formula; space group; method; formation energy per atom [eV per atom]
monoclinic ScYCaTe2Se2; P2/m; DFT (PBEsol); -1.62